amorphous In-Zn oxide (In:Zn = 5:1), O atom (bonded to 2 In and 1 Zn; 3.59 Å from the defect) at an O vacancy holding two H (charge +2; as one H on metal and a hydroxyl; the missing O was bonded to 3 In; nearest metals In at 2.0 Å, In at 2.3 Å, In at 2.7 Å, Zn at 2.8 Å and In at 3.5 Å) by DFT (r2SCAN) (remark: such values missed their lab check; a learned potential made the glass) => ¹⁷O quadrupolar coupling constant C_Q 3.68 MHz, EFG tensor asymmetry 0.15
amorphous In-Zn oxide (In:Zn = 2:1), O atom (bonded to 4 In; to 3 In without the defect; 2.52 Å from the defect) at an O vacancy holding two H (charge 0; as two H on metals; the missing O was bonded to 3 In and 1 Zn; nearest metals In at 2.0 Å, In at 2.1 Å, In at 2.4 Å, Zn at 2.7 Å and In at 3.3 Å) by HSE06 on r2SCAN geometries (remark: such values missed their lab check; a learned potential made the glass) => ¹⁷O quadrupolar coupling constant C_Q 2.82 MHz
amorphous In-Ga-Zn oxide (In:Ga:Zn = 2:1:3), O atom (bonded to 2 Ga and 1 Zn at 1.82 to 1.97 Å), defect-free, quenched sample 6 by LAK on r2SCAN geometries (remark: such values missed their lab check; a learned potential made the glass) => ¹⁷O quadrupolar coupling constant C_Q 4.92 MHz
amorphous In-Zn oxide (In:Zn = 1:3), O atom (bonded to 1 In and 3 Zn; 3.20 Å from the defect) at an O vacancy holding one H (charge +1; as H on metal; the missing O was bonded to 4 Zn; nearest metals Zn at 1.9 Å, Zn at 2.0 Å, Zn at 2.1 Å, Zn at 2.7 Å and Zn at 3.4 Å) by HSE06 on r2SCAN geometries (remark: such values missed their lab check; a learned potential made the glass) => ¹⁷O quadrupolar coupling constant C_Q -1.81 MHz